DFT results

Task: estimate the RPBE at r2SCAN's lattice result for B_{Si}–V_{N} in beta-silicon nitride (defect charge +2, Cs point symmetry).
Answer: mean distance from B to 3 N neighbours (for the defect's B) 1.486 Å